compound; case; method; remark; result
H-Si(110) surface with each top Si atom singly terminated; "etch step (*Si)SiF3 + HF(g) + NH3(g) → *SiH + NH3(g) + SiF4(g) (HF breaking the last Si-Si back bond, with NH3 as the proton's relay; once the site has reacted with 2 HF), 1.25 nm² cell"; transition-state theory on HSE06-D3(BJ)//r²SCAN+rVV10; r2SCAN+rVV10 missed its lab check on barriers; "log10 of the rate constant of crossing the barrier in s⁻¹ (from an intermediate, 25 °C) 7.6; log10 of the rate constant of crossing the barrier in s⁻¹ (from an intermediate, 250 °C) 10.3; log10 of the rate constant of crossing the barrier in s⁻¹ (from an intermediate, 600 °C) 11.7"
α-cristobalite SiO₂(101) surface with a single-silanol density of 4.9 nm⁻²; "reaction O-SiH(NMe2)2* → O-SiH2(NMe2)* + MeN=CH2 (β-hydride elimination; following O-H* + SiH(NMe2)3 → O-SiH(NMe2)2* + HNMe2; the grafted Si is bonded to one O of the surface), 1.63 nm² cell"; transition-state theory on HSE06-D3(BJ)//r²SCAN+rVV10; "not checked against measurements; a lower path may exist"; "log10 of the rate coefficient for crossing the barrier, in s⁻¹, at 100 °C -28.3; log10 of the rate coefficient for crossing the barrier, in s⁻¹, at 200 °C -19.7; log10 of the rate coefficient for crossing the barrier, in s⁻¹, at 300 °C -14.1; log10 of the rate coefficient for crossing the barrier, in s⁻¹, at 400 °C -10.2"